{"formula": "ordered ZnS0.25Se0.5Te0.25", "sg": "I-42m, tetragonal", "xc": "r²SCAN+rVV10+SOC", "formation energy per atom [eV/atom]": -0.8}
{"formula": "Li2BaSnO4", "sg": "I-42m", "xc": "MACE-MPA-0 (machine-learned potential)", "C44 [GPa]": 24.69, "Poisson's ratio (Voigt–Reuss–Hill average)": 0.308, "longitudinal sound speed in the polycrystalline material [km s⁻¹]": 4.715, "transverse sound velocity vt of the polycrystalline aggregate [km s⁻¹]": 2.485, "Debye temperature derived from elastic moduli [K]": 339.1}
{"formula": "Ta2RuNi", "sg": "P4/mmm, tetragonal", "xc": "r²SCAN+rVV10", "average DOS within approximately ±0.2 eV of the Fermi level [states/eV per atom]": 0.791, "average Fermi velocity [10⁵ m/s]": 5.079}
{"formula": "ordered Ga0.8Al0.2P0.4As0.6", "sg": "R3m, rhombohedral", "xc": "PBEsol", "remark": "doubtful", "low-frequency dielectric constant": 14}